Compound	Space group	System	Method	Remark	Near-Fermi-level density of states (DOS, window half-width ≈ 0.2 eV) [states/eV per atom]
W3Pt	#223	same cell size and shape as V3Pt	WC	doubtful	0.794
mitrofanovite Pt3Te4	R-3m	at 2 GPa	TPSS	-	0.320